[r²SCAN] cubic Al2PtNi (110) surface [#225], no spin: vacuum work function = 4.8 eV
[r²SCAN] hexagonal Ni3YB2 [#191]: shear modulus μ = 96 GPa, Young's modulus E = 249 GPa
[r²SCAN] tetragonal Pt2OsMo3 [#123]: net magnetization = 0.0 μ_B/atom
[r2SCAN+rVV10] tetragonal CO4SF2 [#101]: formation energy per atom = -1.6 eV atom⁻¹